Simulation summary

Pm-3n V3Sb(100) on P4/mbm KAlF4(001); r2SCAN+rVV10; shortest distance across the interface 2.38 Å; interfacial dipole 2.85 eV
Nb (110) on a SnO2 (100) (rutile structure) substrate; r2SCAN+rVV10 with HSE06 band edges (remark: the interface didn't stay intact); ΦBn -0.85 eV
AlAs/Ga0.8125Al0.1875As heterojunction grown on AlP0.875Sb0.125(001); HSE06 + SOC; band offset CBM(Al0.1875Ga0.8125As) − CBM(AlAs) 0.312 eV; band offset VBM(AlAs) − VBM(Al0.1875Ga0.8125As) -0.497 eV; calculated band gap Eg of AlAs 1.814 eV; calculated band gap Eg of Ga0.8125Al0.1875As 1.629 eV
Al2O3 covered by largely disordered Cu3Ba, with 4.5 O/nm² at the interface; DFT-r2SCAN (remark: a learned potential made the glass; this method failed its lab check); effective work function 3.657 eV
P63/mmc Re(10-10) on R-3m RbLaS2(10-14); r2SCAN+rVV10; shortest distance across the interface 2.40 Å; interfacial dipole 2.39 eV
trigonal Cs2PtC2 (10-10) on a cubic GaAs (110) substrate; r2SCAN+rVV10; work of separation (WoS) 0.28 J m-2; shortest distance across the interface 3.69 Å; interfacial dipole -2.02 eV
monolayer WS2 stacked on monolayer Sb2Te2Se; r2SCAN+rVV10 with HSE06 band edges (remark: this method failed a lab check: barrier for holes); band offset VBM(Sb2Te2Se) − VBM(WS2) 0.638 eV
LaCu2/CdTe (110) contact; DFT-r2SCAN; interfacial energy γ -1.11 J m-2